Compound  Space group  System  Theory  Average lattice constant a (per host unit cell) [angstrom]
silicon  Fd-3m  ordered alloy with boron at a site fraction x = 1/8 on the silicon sublattice, neutral Si7B cell of symmetry P-43m  RPBE  5.291